Simulation summary

Crystal, Symmetry, Functional, Total magnetic moment per atom [μB per atom]
NaAgSb2O6, R3, r2SCAN+rVV10, 0.00
Ga-Al compound Ga3Al, Pm-3m, DFT-r2SCAN, 0.00
rubidium silver sulfide (RbAg3S2), P-3m1, DFT-r2SCAN, 0.00
lithium mercury indium telluride (LiHg2InTe4), I-42m, DFT-PBEsol, 0.00
CoGe, P-62m, DFT-r2SCAN, 0.00
Rb2(OH)Br, P21/m, r2SCAN+rVV10, 0.00
CsKSnClF3, Pnma, r2SCAN+rVV10, 0.00
zirconium(IV) chloride, Pca2_1, HSE06+D3, 0.00
SiO2, Pna21, r2SCAN+rVV10, 0.00
strontium titanium niobium oxide (Sr3TiNb2O10), Cmcm, DFT-r2SCAN, 0.00
Ta-V-Ru compound Ta3VRu2, Cmmm, r2SCAN+rVV10, 0.00
Na2Ca2I3Br3, R32, DFT-r2SCAN, 0.00